Calculated properties

Compound & Space group & Case & Functional & Result \\
\hline
As3In4N & P3m1 & under an applied pressure of 1.5 GPa & DFT-r2SCAN & near-Fermi-level density of states (DOS, window half-width ≈ 0.2 eV) 0.072 states/eV per atom \\
ordered MgSi0.5Sn0.5 & I4/mmm & - & DFT (LDA) & near-Fermi-level density of states (DOS, window half-width ≈ 0.2 eV) 0.349 states/eV per atom; mean Fermi speed 11.40 10⁵ m/s \\